First-principles data

crystal  symmetry  case  theory  remark  result
cluster of 5 tin atoms on the molybdenum (110) surface with half a monolayer of oxygen ordered (2×1) in threefold hollow sites  -  lowest flat-lying form  r²SCAN+rVV10  -  minimum Sn–Sn distance within the cluster 2.98 angstrom; nearest-neighbour distance to surface O 2.16 angstrom; cluster net charge from Bader analysis 1.61 e; net spin magnetisation of the cluster by Hirshfeld partitioning 0.0 Bohr magnetons; cluster adhesion energy referenced to the unrelaxed gas-phase cluster in its supported shape (positive means bound) 9.50 eV
cubic diamond (C)  -  vacancy-assisted diffusion of substitutional nitrogen on carbon sites, path: the lowest for long-range travel, charge -1  hybrid DFT (HSE06)  a change of spin could lower the barrier  migration energy 6.77 eV
amorphous 2:3:1 indium-gallium-zinc oxide  -  O atom (bonded to 3 Ga; 3.49 Å from the defect) at an O vacancy holding two H (charge 0; as two H on metals; the missing O was bonded to 1 In, 2 Ga and 1 Zn; nearest metals Ga at 2.0 Å, Ga at 2.2 Å, In at 2.3 Å, Zn at 2.8 Å and Ga at 3.4 Å)  HSE06 on r²SCAN geometries  such values missed their lab check; a learned potential made the glass  C_Q(¹⁷O) 4.90 MHz
monoclinic ZrO2  P21/c  Sc on Zr's site next to Y on Zr's site, charge -1, spin 1/2, about C1 symmetry, nucleus: Sc with 7 O at 2.08 to 2.28 Å, part of the defect, 2.15 Å from the atom with the most spin  r²SCAN on HSE06 geometries  not checked against measurements; this charge is never the stable one  eQV_zz/h at the ⁴⁵Sc nucleus 6.58 MHz
rutile TiO$_{2}$  P4$_{2}$/mnm  Co$_{\mathrm{Ti}}$ defect, net spin 1 μB at charge 0 and 2 μB at charge -1, in a metastable form at charge -1  HISS  the same atoms are lower as another defect; a lower electronic state was found; depends on the cell's size; the host also self-traps holes; such values missed their lab check  vertical photoionisation energy for hole release from charge state 0 2.09 eV
wurtzite GaN  P6$_{3}$mc  Br$_{\mathrm{N}}$ defect, charge +2  r²SCAN + T-matrix  not checked against measurements; the defect's scattering is probably a little low; a charged defect's resonance can depend on the cell's size  f$_{res}$,min from the phonon scattering phase shifts, sharp or broad resonance 2.8 THz
Co  P6$_{3}$/mmc  in uniaxial strain normal to (0001), lateral lattice held  DFT (r2SCAN)  past the first instability in PBEsol  σ$_{true}$ (tension, ε = 30%) 37.1 GPa; σ$_{true}$ (tension, ε = 33%) 36.9 GPa; σ$_{true}$ (tension, ε = 36%) 36.3 GPa
decomposition of chemisorbed or physisorbed CH$_{3}$F to surface-bound CH$_{3}$ and F on Si/Ti-terminated Ti$_{5}$Si$_{3}$(0001)  -  -  r²SCAN+rVV10//rev-vdW-DF2  not checked against measurements; run without spin, with rev-vdW-DF2's change with spin added; the program warned about an electronic state  energy of reaction with all species adsorbed separately -4.10 eV